the gas-phase dissociative ionization e⁻ + SeCl → Se + Cl⁺ + 2 e⁻ was studied in CCSD(T)//ωB97X-D3(BJ) (remark: not checked against measurements), where its thermochemical threshold energy at 0 K equals 15.50 eV.
A Ga atom (bonded to 4 O at 1.82 to 1.95 Å) in amorphous indium gallium oxide with an atomic In:Ga ratio of 2:1 (defect-free, melt-quenched sample 2) was studied in HSE06 on r2SCAN geometries (remark: such values missed their lab check; a learned potential made the glass), where its quadrupole coupling C_Q of ⁷¹Ga equals 26.4 MHz.
Within ωB97M-V//ωB97X-D3(BJ), gaseous InH2(tBu) (name: (tert-butyl)dihydridoindium) is found to have a In 5p share of the extra electron's orbital in the relaxed anion of 69 %, a In 5s share of the extra electron's orbital in the relaxed anion of 14 %, a H 1s share of the extra electron's orbital in the relaxed anion of 8 %, a C 2p share of the extra electron's orbital in the relaxed anion of 5 % and a root-mean-square radius of the extra electron's orbital in the relaxed anion of 2.2 Å.
The etch step (*Si)GeHF2 + HCl(g) → *SiH + GeHClF2(g) (HCl breaking the last Ge-Si back bond) on H/Si(111) at a coverage of one H on every top-layer Si atom (1.15 nm² slab model) was studied in HSE06-D3(BJ)//r2SCAN+rVV10 with a CCSD(T) cluster correction (remark: not checked against measurements), where its adsorption energy before reaction (negative if bound) equals -0.25 eV, its reaction energy (from the separated reactants to the separated products) equals -0.12 eV, its reaction energy (from the separated reactants to the adsorbed products, before desorption) equals -0.34 eV and its desorption energy of the gaseous product equals 0.23 eV.
an isolated system of one neutral magnesium atom and one neutral lutetium atom (lowest-energy electronic state found) was studied in scalar-relativistic r2SCAN, where its highest occupied orbital energy (1.2 Å apart) equals -3.18 eV, its highest occupied orbital energy (1.3 Å apart) equals -2.85 eV, its highest occupied orbital energy (1.4 Å apart) equals -3.42 eV, its highest occupied orbital energy (1.5 Å apart) equals -3.48 eV, its highest occupied orbital energy (1.6 Å apart) equals -3.53 eV and its highest occupied orbital energy (1.8 Å apart) equals -3.60 eV.
Within hybrid DFT (HSE06), a nearest-neighbor Sn_In–Li_Zn pair in GaInO4Zn (P2/m) (ordered cations, ground-state configuration in each charge state) (remark: not checked against measurements) is found to have a lowest principal value of the elastic dipole (positive if it expands the crystal) (charge 0) of -5.4 eV, a middle principal value of the elastic dipole (positive if it expands the crystal) (charge 0) of -4.9 eV and a highest principal value of the elastic dipole (positive if it expands the crystal) (charge 0) of -3.7 eV.
Within LAK + Landauer transport, interstitial F at the Σ9(221)[1-10] STGB in CsCl-type NiAl (solute coverage of 4.06 nm⁻²) (remark: the same calculation in r2SCAN missed its lab check on pure metals' clean boundaries; a lower structure may exist; may not be converged) is found to have a specific resistance added to the clean boundary's of 0.57 fΩ m², a specific resistance of 1.75 fΩ m², a mean electron reflection probability of 64.9 % and a Landauer conductance per area of 0.3711 ×10¹⁵ S/m².
Within transition-state theory on r2SCAN+rVV10, the reaction aniline → NHPh* + H* (by N-H scission, opening one of the surface's Si-N bonds) on β-phase Si3N4 (0001) facet with areal densities [Cl] = 6.0 nm⁻² and [NH] = 6.0 nm⁻² (A = 1.50 nm², P = 10 Pa) (remark: this method missed its lab check on sticking probabilities; a higher saddle may lie on the way; the product can fall back, so it assumes a further step that takes 1 s; with estimated vibrations) is found to have a log10 of the net rate per site in s⁻¹, ignoring competing reactions (150 °C) of -30.2, a log10 of the net rate per site in s⁻¹, ignoring competing reactions (250 °C) of -24.9, a log10 of the net rate per site in s⁻¹, ignoring competing reactions (350 °C) of -22.9 and a log10 of the net rate per site in s⁻¹, ignoring competing reactions (450 °C) of -21.7.
He hopping between interstitial positions in α-Al (path: the lowest for long-range travel) was studied in DFT (PBEsol), where its migration barrier equals 0.16 eV.
the thermal ALD cycle MoCl4 → purge → SiH4 → purge → H2 → purge for MoSi2 on Si-terminated MoSi2(112) of the tetragonal phase (doses: 10 Pa for 2 s then 100 Pa for 10 s then 100 Pa for 10 s, with 5 s purges) was studied in a mean-field microkinetic model on r2SCAN+rVV10//rev-vdW-DF2 (worse than guessing on published processes) (remark: this model missed its lab check; some by-products' volatility is assumed; saturation is unsure, as dense layers rebuild the surface; self-limited growth; the amount may depend on the film's assumed reach), where its net Mo growth per cycle (400 °C) equals 8.1 atoms/nm² and its net Si growth per cycle (400 °C) equals 16 atoms/nm².
HN(CH3)2 adsorbed on Si-terminated NiSi2(111) was studied in r2SCAN+rVV10//rev-vdW-DF2 (remark: the same calculation in rev-vdW-DF2 missed its lab check on binding energies), where its harmonic free energy of adsorption at 10 Pa (200 °C) equals -0.03 eV, its harmonic free energy of adsorption at 10 Pa (300 °C) equals 0.23 eV and its harmonic free energy of adsorption at 10 Pa (400 °C) equals 0.48 eV.
Within DFT (PBEsol), tetragonal P42/nmc HfO2 with Al and Ta substituting 12.5% and 12.5% of the cations, respectively (stress-free, Hf24Al4Ta4O64 SQS supercell, one configuration) (remark: the same calculation in r2SCAN+rVV10 missed its lab check; the tetragonal cell is distorted, and is tetragonal only on average) is found to have an energy relative to the polar Pca21 phase of -0.5 meV per formula unit.
Within r2SCAN+rVV10 on rescaled rev-vdW-DF2 geometries, Ge in place of one Ta atom 0.8 Å below the Si-terminated TaSi2(10-12) surface (Ge relaxes off the site) (remark: the same calculation in rev-vdW-DF2 missed its lab check on pure metals; a host atom moved far off its site) is found to have a substitution energy (Ge taken from solid Ge, Ta returned to solid Ta) of 2.35 eV and a segregation energy (from the like site 4.2 Å deep, negative if this site is favored) of -2.45 eV.
the gas-phase dissociative ionization e⁻ + Ta(NtBu)Cl3 → Ta(NtBu)Cl2 + Cl⁺ + 2 e⁻ was studied in ωB97M-V//ωB97X-D3(BJ) (remark: not checked against measurements), where its thermochemical threshold energy at 0 K equals 17.87 eV.
Within HISS, a Si dangling bond (backed by two Si and one O) near the interface of HfO2/SiO2 on Si(001) (0.5 Å into the Si from interface 4, the lower (001) face of Si against SiO2) (remark: one site in one model; the same calculation in HSE06 failed its lab check) is found to have an effective correlation energy U (charge 0) of 1.10 eV.
Within B2GP-PLYP-D3(BJ)//ωB97X-D3(BJ), gaseous MnMe(CO)3 (name: tricarbonyl(methyl)manganese) (remark: not checked against measurements; the double hybrid and the other functionals disagree; a ground state's spin is unsure; spin-contaminated) is found to have a vertical electron affinity of 0.31 eV and an adiabatic electron affinity of 0.72 eV.
Within rev-vdW-DF2, CNH adsorbed on the Al/Co-terminated CoAl(110) surface (remark: this method missed its lab check) is found to have a formation energy (against CH4(g), NH3(g) and H2(g)) of 1.35 eV.
Within rev-vdW-DF2, Al(N(CH3)2)(Me-amd) adsorbed on Al/Sc-terminated Al3Sc(111) (Me-amd: N,N'-dimethylacetamidinate) (remark: this method missed its lab check) is found to have a formation energy (against Al(s), CH4(g), NH3(g) and H2(g)) of 3.37 eV.
Within DFT (r2SCAN), an In atom (bonded to 6 O at 2.08 to 2.45 Å) in a-In–Ga–Zn–O with cation ratio In:Ga:Zn = 3:2:1 (defect-free, melt-quenched sample 1) (remark: such values missed their lab check, which had only other elements; a learned potential made the glass) is found to have a quadrupole coupling C_Q of ¹¹⁵In of 119 MHz and a field-gradient asymmetry η of 0.42.
Lu,Nb-codoped polar orthorhombic ZrO2 (Pca2₁) with 6.25% Lu and 6.25% Nb on the cation sites (stress-free cell, one SQS of composition Zr28Lu2Nb2O64, uniform +P to -P reversal, polar ↔ spacer layers) was studied in DFT (PBEsol) (remark: the same calculation in r2SCAN+rVV10 missed its lab check; another path to the same state is lower; real films switch at far lower fields), where its intrinsic coercive field from the path's steepest slope (forward) equals 14.1 MV/cm and its intrinsic coercive field from the path's steepest slope (backward) equals 14.5 MV/cm.
Within HSE06-D3(BJ)//r2SCAN+rVV10, Ge2H6 adsorbed on NH2/OH/NH-terminated amorphous Si2N2O (1.7, 3.4 and 3.4 groups/nm², respectively) (slab cell with a surface area of 1.18 nm²) (remark: not checked against measurements; one patch of a glass that a learned potential made; the slab has a lower form) is found to have a molecular adsorption energy (negative if bound) of -0.61 eV.
Bi on Si's site in 3C-SiC (F-43m) (charge +1, no free-carrier scattering) was studied in r2SCAN + T-matrix and Boltzmann transport (remark: this method missed its lab check on dopants that give free carriers; the defect's scattering is probably a little low), where its lattice thermal conductivity at 300 K (1e17 defects/cm³) equals 498 W/(m K), its lattice thermal conductivity at 300 K (1e18 defects/cm³) equals 466 W/(m K), its lattice thermal conductivity at 300 K (1e19 defects/cm³) equals 363 W/(m K) and its lattice thermal conductivity at 300 K (1e20 defects/cm³) equals 170 W/(m K).
Within ωB97M-V//ωB97X-D3(BJ), the gas-phase dissociative ionization e⁻ + FeCpCl → FeCl + Cp⁺ + 2 e⁻ (remark: not checked against measurements; a ground state's spin is unsure) is found to have a thermochemical threshold energy at 0 K of 12.23 eV.
An N atom (in C3H11AlN; bonded to 3 C and Al) of reacted AlH3(NMe3) (split into C3H11AlN (on Cu) and H (on Cu)) on pristine Cu(111) (adsorbed at a surface density of 1.14 × 10¹⁴ per cm²) was studied in r2SCAN ΔSCF on r2SCAN+rVV10 geometries (remark: not checked against measurements; other products may be lower; the hole is probably overscreened in this small cell), where its core-level N 1s binding-energy shift (relative to N bonded to 3 C and Al in gaseous AlH3(NMe3), after adding the adsorbate-free surface's work function) equals -0.31 eV and its final-state (screening) part of the N 1s shift (relative to N bonded to 3 C and Al in gaseous AlH3(NMe3), after adding the adsorbate-free surface's work function) equals -1.76 eV.
Within DFT (PBEsol), Be and Sn co-doped wurtzite GaN (4.17% and 4.17% of cation sites, respectively) (stress-free, Ga44Be2Sn2N48 SQS supercell, one configuration) (remark: not checked against measurements) is found to have an electromechanical coupling kt² of 1.5 %.
the aqueous conversion of [Cu(C2H2O2S)(H2O)2]⁻ (distorted T-shaped, singlet, ligand bound by 1 thiol S) to [Cu(C2H2O2S)(H2O)]⁻ (T-shaped, singlet, ligand bound by 1 carboxyl O and 1 thiol S) (balanced by liquid water; ligand, in any protonation state: thioglycolate) was studied in LC-ωPBE-D3(BJ)/SMD//B3LYP-D4 with no outer waters (remark: not checked against measurements), where its standard Gibbs energy change at 25 °C equals -12.7 kJ/mol.
an isolated system of one neutral gallium atom and one neutral xenon atom (lowest electronic state found, unrestricted calculation) was studied in scalar-relativistic MP2 (remark: unlike r2SCAN's), where its net number of unpaired spins (0.7 Å apart) equals 1.
Within hybrid DFT (HSE06), Se_O in monoclinic HfO2 (O site surrounded by 3 Hf atoms averaging 2.08 Å away, m_tot(q = +6) = 0 μB, m_tot(q = +5) = 1 μB, q = +5 not in its ground-state configuration) (remark: it has rearranged away from the named sites; one charge is never the lowest (negative U); an unsure charge correction; the host also self-traps holes; such barriers missed their lab check, and real ones can be far lower) is found to have a classical capture barrier from the configuration-coordinate curves (hole capture at charge +5) of 0.01 eV and a Marcus capture barrier (hole capture at charge +5) of 0.00 eV.
Zn at the Ir Σ11 (113) symmetric tilt GB with [1-10] tilt axis (fcc) (one solute per 0.86 nm² of boundary area) was studied in RPBE (remark: the same calculation in r2SCAN missed its lab check), where its segregation energy from a substitutional site in bulk Ir (negative if bound) (most stable site) equals -0.23 eV.
Within r2SCAN+rVV10, a rutile TiO2/SnO2 (100) superlattice (alternating 1 and 3 cation planes, zero stress, space group P2) (remark: not checked against measurements) is found to have an effective coordination number of Sn of 6, a largest displacement of Sn from its ideal site of 0.05 Å and a largest displacement of O from its ideal site of 0.08 Å.
Within hybrid DFT (HSE06), an O vacancy in an Mo(110)/monoclinic HfO2(010)/Mo(110) stack (in the m-HfO2 dielectric, 4.4 Å from the terminating plane of the electrode at interface 1, first shell of 3 Hf, density per area 9.4×10¹³ cm⁻²) (remark: one site in one model; includes a wider rearrangement of the stack; not checked against measurements) is found to have a formation energy at the electrode's Fermi level (against O2 molecules) of 6.22 eV, a scavenging energy to move this site's O into the electrode (negative if favourable) (between the electrode's inner atoms) of 5.73 eV and an energy to move this site's O to the nearer interface (negative if favourable) of 1.80 eV.
the gas-phase dissociative ionization e⁻ + CuCp(C2H4) → CuCp⁺ + C2H4 + 2 e⁻ was studied in B2GP-PLYP-D3(BJ)//ωB97X-D3(BJ) (remark: not checked against measurements), where its thermochemical threshold energy at 0 K equals 9.49 eV.